DFT results

[MS-B86bl] Pb3TaTi2O9 (space group P-3m1) (remark: doubtful: it includes the strain energy of another functional's geometry): formation energy = -2.1 eV/atom
[BEEF-vdW] AuSbSn (space group R-3m): formation energy = 0.0 eV/atom
[PBEsol] CsRbBr2F4 (space group R-3m): formation energy = -1.8 eV/atom
[r²SCAN] La2Mn2Al2C (space group C2/m): formation energy = -0.3 eV/atom
[r²SCAN] Cr2GeN (space group P63/mmc): formation energy = -0.3 eV/atom
[OFR2] LuRuZn4 (space group F-43m): formation energy = -0.3 eV/atom
[r2SCAN-L] Cs2Zn3Cd5P2As4 (space group Fmm2) (remark: doubtful: it includes the strain energy of another functional's geometry): formation energy = -0.3 eV/atom
[MACE-MPA-0 (machine-learned potential)] LaPtAlO6 (space group P312): formation energy = -2.1 eV/atom